r²SCAN run on Ti substituting for Al at the coincidence interface of Al3Sc(111) with Ru(0001), most stable site, one solute atom per 0.87 nm², matched at 3:13 surface cells, rotated by 16.1°, Ru strained by 2.7% and 2.7% (remark: an idealized interface, with no sites tried inside the Ru) finished: distance from the Ti solute to the nearest Ru atom = 2.27 Å, distance from the Ti solute to the nearest Al atom = 2.70 Å, distance from the Ti solute to the nearest Sc atom = 2.97 Å, q_Bader of the Ti solute = 1.02 e, local magnetic moment of the Ti solute from Hirshfeld analysis = 0.00 Bohr magnetons, Voronoi volume VV of solute Ti = 16.3 Å³